According to GGA-PBE, W$_2$MoN$_3$ (P$\bar{6}$m2, #187) has a density of states within about 0.2 eV of the Fermi energy of 0.556 states/eV per atom.

According to GGA-PBEsol, Nb$_2$CO (P$\bar{6}$m2, #187) has a density of states within about 0.2 eV of the Fermi energy of 0.126 states/eV per atom.